Simulation summary

r²SCAN+rVV10 run on 2H-niobium(IV) telluride finished: shear modulus = 22 GPa, Young's modulus = 53 GPa
r²SCAN+U run on perovskite rubidium trifluoromanganate finished: shear modulus = 34 GPa, Young's modulus = 87 GPa; vs lab value: shear modulus = 34.1 GPa (perovskite (cubic), 295 K, Hill average from single-crystal constants, ultrasonic pulse)